According to r²SCAN, the (110) face of RhRuHf₂ (Fm3̄m) (film thickness 4.6 Å) has a mean distance to the closest neighbouring atom of 2.639 Å, a slab thickness between the outermost nuclei of 2.259 Å and a separation of the closest pair of atoms of 2.632 Å.

At the PBEsol level, a neutral Y vacancy (16-fold site) in YAgAl2 (C2/m) (36-atom cell, from the pure elements) shows a ΔEf of 2.88 eV.

At the HSE06 level, the (101̄0) face of MnBaP₂Se₈ (P3̄) (film thickness 5.3 Å) shows a largest local magnetic moment (spin contribution) of 4.171 μB.

At the HSE06 level, Al₇Ag (R3̄m) shows a DOS within ~0.2 eV of EF of 0.326 states/eV per atom.

At the LDA level, a neutral Se-on-Ag antisite in Ag2CoSn3Se8 (R-3m) (28-atom cell, from the pure elements) (remark: doubtful: it includes the strain energy of another functional's geometry) shows a ΔEf of 0.40 eV.

According to GAM, an Ag-on-W substitution (Ag_W) in AlWO₄ (Cmmm) (1/4 substitution) (remark: doubtful: a missing or small moment may come from starting with too little spin, or none) has a substitution energy E_sub of 3.41 eV.

At the HSE06 level, the (112̄0) face of AgRh₂Sr₆ (P3̄1m) (film thickness 3.7 Å) (remark: doubtful: it includes the strain energy of another functional's geometry) shows a surface energy of 0.57 J/m^2.

According to PBEsol+SOC, the (100) face of Pd₂CeSi₂ (I4/mmm) (film thickness 6.2 Å) has an E_vac − EF of 3.98 eV.

According to HSE06, a neutral As vacancy (V_As) in Ga₃InP₃As (Amm2) (32-site supercell, all Δμ = 0 relative to the elemental phases) (remark: doubtful: it includes the strain energy of another functional's geometry) has a ΔEf of 3.93 eV.

According to HSE06, the (010) face of Ga₂GeO₅ (Cmcm) (film thickness 9.8 Å) has an ionisation energy of 9.00 eV.

At the r²SCAN level, a Cr-on-Fe substitution (Cr_Fe) (site 3 of 4) in Fe₄Mn₃ (R3m) (6.25% Cr doping) (remark: not the ground state; doubtful) shows an a-axis length of 2.659 Å, a cell length c of 45.66 Å, an average of the 12 shortest interatomic distances from the doping site of 2.675 Å and an atomic volume change ΔΩ/Ω0 of 4.068 %.

According to HSE06, Hf substituting for Ti in TiNb6Ga (Amm2) (1 in 4) has a DOS within ~0.4 eV of EF of 0.811 states/eV per atom.

According to MACE-MPA-0 (machine-learned potential), BiGa2AlN4 (Ama2) has a cell volume per atom of 13.3 A^3/atom.

At the r²SCAN+D3(BJ) level, a 2D slab of Po₃Bi₂ (R3̄m) (1-layer slab) shows a mean distance to the closest neighbouring atom of 3.174 Å, a vertical distance between the top and bottom atoms of 7.784 Å and an a-axis length of 4.459 Å.

According to HSE06+D3, a 2D slab of RhTeBr (C2/m) (3 monolayers) has a cleavage energy Ecl of 0.26 J/m^2.

According to rev-vdW-DF2, a neutral Sn vacancy in ZrTaSn2Se8 (P2/m) (36-atom cell, from the pure elements) (remark: doubtful: it includes the strain energy of another functional's geometry) has a ΔEf of 2.60 eV.